DFT results

Compound; Space group; Case; Method; Remark; ¹⁷O A-tensor eigenvalue of smallest magnitude [MHz]; Principal component of A(¹⁷O) with the second-largest magnitude [MHz]; ¹⁷O HFC principal value Aii (greatest in magnitude) [MHz]; Core contribution to the ¹⁷O Fermi contact term [MHz]
monoclinic HfO2; -; Nb at the Hf position adjacent to In at the Hf position (Nb_Hf–In_Hf), charge +1, spin 1/2, about C1 symmetry, nucleus: O with 2 Hf at 2.14 to 2.23 Å and 1 In at 2.21 Å, with the most spin; HSE06 hybrid DFT; -; 77.0; 78.2; -296; 106
monoclinic ZrO2; P21/c; Tc on Zr's site, charge -3, spin 1, about C1 symmetry, nucleus: O with 1 Tc at 2.07 Å and 3 Zr at 2.09 to 2.25 Å, 2.07 Å from the atom with the most spin; HSE06 hybrid DFT; "this charge is never the stable one; the ground state is unsure"; 0.11; -6.53; -8.22; 2.88
theta-Al2O3; -; interstitial H atom adjacent to Ga at the Al position (H_i–Ga_Al), charge 0, spin 1/2, on the Al site with 4 O at a mean 1.77 Å, about C1 symmetry, nucleus: O with 1 H at 1.49 Å and 3 Al at 1.79 to 1.93 Å, 1.49 Å from the atom with the most spin; HSE06 hybrid DFT; this charge is never the stable one; -113; -113; -209; 25.2
ordered Hf0.5Zr0.5O2; Pc; Sc at the Hf position adjacent to N at the O position (Sc_Hf–N_O), polar orthorhombic phase, Hf and Zr in alternate (001) planes, charge +1, spin 1/2, on the O site with 2 Hf and 1 Zr at a mean 2.11 Å, about C1 symmetry, nucleus: O with 2 Hf at 2.12 to 2.29 Å and 2 Zr at 2.16 to 2.19 Å, 2.52 Å from the atom with the most spin; HSE06 hybrid DFT; -; -3.23; -3.32; -11.5; 1.88